DFT results

At the PET-MAD-S 1.6 (machine-learned potential) level, the (010) surface of α-CdP₂ (5.5 Å thick) shows an E_surf of 0.79 J m⁻².

According to LDA (VWN), an isolated sheet of BiSbSeTe₂ in R3m (thickness of 2 layers) has a theoretical band-gap energy of 0.40 eV.

At the PBE+D3(BJ) level, In2Ga2S3Se in P3m1 (under +1.5% of biaxial strain in the (0001) plane) shows a lattice parameter along the a axis of 3.821 Å and a lattice constant c of 15.93 Å.

According to DFT-PBEsol, the (100) surface of ordered Ge₀.₅Si₀.₅O₂ in P4̄2₁m (6.5 Å thick) has an ionization energy of 8.46 eV.

At the DFT-PBE level, a C dopant on a N site (CN) (site 3 of 8) in SnGeSi₄N₈ in Pm (1 out of 16) (remark: doubtful) shows an energy of substitution of 3.18 eV.

At the rSCAN level, a neutral Si vacancy (site 2 of 3) in open-framework Si (Si24) in Cmcm (36-atom cell) shows a maximum local spin moment of 0.197 μB.

At the DFT-PBEsol level, ordered InSb₀.₂₅As₀.₇₅ in P4̄3m shows a crystal density of 5.654 g/cm3, an average nearest-neighbor distance of 2.665 Å, a lattice parameter along the a axis of 6.185 Å, an average distance d_avg from As to the 4 nearest atoms of 2.651 Å and an average distance d_avg from Sb to the 4 nearest atoms of 2.764 Å.

According to PET-MAD-S 1.6 (machine-learned potential), NbVP2 in Imm2 has a V/N of 14.7 Å^3/atom.

According to DFT-PBEsol, Ti₂CaSrO₆ in I4̄2m has a V/N of 11.4 Å^3/atom.

According to DFT-PBEsol, Nb₂Mn₂O₇ in C2/m (remark: not the ground state) has a theoretical band-gap energy of 0.97 eV.

At the DFT-PBE level, a neutral vacancy on the Ge sublattice (VGe) (next to 4 Pd, 2 Pt and 2 Si) in PdPtGeSi in Pm (calculated in a cell of 32 atoms) shows a near-Fermi-level density of states (DOS, window half-width ≈ 0.4 eV) of 0.248 states/eV per atom.

At the BLYP level, PtCoCu6 in P4/mmm shows a total magnetic moment per atom of 0.16 μ_B/atom.

At the LAK level, a neutral vacancy on the Cd sublattice (VCd) (site 2 of 2) in ZnCd₂MgO₄ in R3m (calculated in a cell of 32 atoms) shows a total spin magnetic moment of the cell of 1.995 μB and a maximum local spin moment of 0.402 μB.

At the DFT-PBEsol level, a Ga dopant on a Ge site (GaGe) (next to 3 Ge and 1 Si) in Ge₂Si in Pmn2₁ (1 out of 16) (remark: doubtful: it includes the strain energy of another functional's geometry) shows an energy of substitution of 0.27 eV.

According to PET-OMat-S (machine-learned potential), the (11-20) surface of Ti2Co3Al3 in R3m (5.5 Å film) has an E_surf of 1.35 J m⁻².

According to r2SCAN+rVV10, the (111) surface of In in Im3̄m (9.9 Å thick) (remark: doubtful) has a near-Fermi-level density of states (DOS, window half-width ≈ 0.2 eV) of 0.377 states/eV per atom.